Within GGA-PBEsol, a copper atom occupying a gallium lattice site in hexagonal Al$_{5}$Ga (space group P-6m2) (site fraction 1/4) is found to have a substitution energy of 0.07 eV.

Within r²SCAN, an arsenic atom occupying a selenium lattice site (site 1 of 4) in rhombohedral Sc$_{2}$GeSe$_{4}$ (space group R3m) (site fraction 1/16) (remark: doubtful: it includes the strain energy of another functional's geometry) is found to have a substitution energy of 1.28 eV.